Calculated properties

ωB97M-V/SMD//B3LYP-D4 run on TS2 (VO(OH)2-OVO(OH)2 + HCl, V–O cleavage, V2O5 cluster model, aq.), 3 further explicit waters, etchant at 1 mol/L, its parts already together, a path on which the metal first binds the new group; at this point: V-O breaks finished: V-O Wiberg bond order (bond to the leaving group) = 0.07, intrinsic atomic orbital charge on the central V = 1.33 e, intrinsic atomic orbital charge on the leaving O = -0.77 e
ωB97M-V/SMD//B3LYP-D4 run on transition state in the aqueous cleavage of the V-O bond of VO(OH)2-OVO(OH)2 (a cluster model of V2O5) by water, 3 further explicit waters, in pure water, hydrolysis; at this point: V-O breaks finished: V-O Wiberg bond order (bond to the leaving group) = 0.11, intrinsic atomic orbital charge on the central V = 1.42 e, intrinsic atomic orbital charge on the leaving O = -0.71 e